{"compound": "reaction CH3OH* → CH3* + OH* on Rh(211) precovered with 1.7 (MeCp) per nm²", "system": "1.78 nm² of surface per periodic cell", "method": "RPBE//rev-vdW-DF2", "remark": "not checked against measurements; the layer has a lower arrangement that the search missed", "reaction energy with each species adsorbed separately [eV]": -1.08}
{"compound": "the reaction SiClF* → SiF* + Cl* on Si-terminated HfSi(210) (axes b < c < a)", "method": "r2SCAN+rVV10//rev-vdW-DF2", "remark": "not checked against measurements", "reaction energy with each species adsorbed separately [eV]": 0.03}